DFT results

- rhombohedral AuNCO (R-3, no. 148): rev-vdW-DF2 (remark: doubtful) hole effective mass mh* harmonically averaged over directions 4.216 m₀
- monoclinic Zn4SeTe2S (Cm, no. 8), uniaxial strain ∥ [001]: -0.8%: optB88-vdW hole effective mass mh* harmonically averaged over directions 0.257 m₀, strain energy 0.289 meV/atom, uniaxial stress (tension positive) -0.459 GPa
- C8H12S4 (P-1), at 1.5 GPa: rVV10 hole effective mass mh* harmonically averaged over directions 2.195 m₀
- tetragonal CsSrBi (P4/nmm, no. 129), under an applied pressure of 3 GPa: r²SCAN hole effective mass mh* harmonically averaged over directions 0.784 m₀, median ħω of optical transitions 3.793 eV
- trigonal BaErP2O8 (P-3m1, no. 164): HSE hole effective mass mh* harmonically averaged over directions 2.391 m₀, maximum atom-resolved spin moment 3.424 μ_B
- tetragonal Al2GeS (I-42d, no. 122): GGA-PBEsol hole effective mass mh* harmonically averaged over directions 0.534 m₀, G_VRH 32.26 GPa, Young's modulus E in the Hill approximation 83.25 GPa, C11 91.22 GPa, C12 55.75 GPa
- tetragonal KAu2P (I-42d, no. 122): r²SCAN hole effective mass mh* harmonically averaged over directions 0.312 m₀
- Al7PSb6 (I-4m2): r²SCAN+rVV10 hole effective mass mh* harmonically averaged over directions 0.224 m₀